Calculated properties

GGA-PBEsol predicts that intermetallic La₃Ni₄InGa [Cm] has a mean separation ⟨d⟩ between gallium and its 5 closest neighbors of 2.468 angstrom and a mean separation ⟨d⟩ between indium and its 5 closest neighbors of 2.637 angstrom.

HSE gives the barium gallium oxide Ba₂Ga₂O₅ [C2/m] a mean separation ⟨d⟩ between gallium and its 5 closest neighbors of 1.954 angstrom.

r²SCAN predicts that Ga2Ge2O7 [C2/c] has a mean separation ⟨d⟩ between gallium and its 5 closest neighbors of 1.924 angstrom.